Calculated properties

Task: estimate the PET-OMat-S (machine-learned potential) result for Al1 B1 N2 in No. 115.
Answer: lattice thermal conductivity (κxx + κyy + κzz)/3 at 300 K 82.74 W/m·K, lattice contribution to the thermal conductivity normal to the c axis at 300 K 90.32 W/m·K, c-axis phonon thermal conductivity κph at T = 300 K 67.59 W/m·K and directionally averaged lattice thermal conductivity at 300 K without isotope scattering 84.59 W/m·K

Q: What does r²SCAN give for Al1 Mo3 in No. 71?
A: The V/N is 15.4 Å^3/atom.